{"formula": "hafnium aluminum carbide (HfAlC2)", "sg": "#123", "case": "-2.4% strain applied along the [001] axis", "xc": "HSE06", "remark": "without LO-TO splitting", "highest optical phonon frequency at Γ [cm^-1]": 716}